Calculated properties

Compound	Symmetry	Method	Formation energy per atom [eV atom⁻¹]
YPd₄Ag	No. 216	GAM	-0.42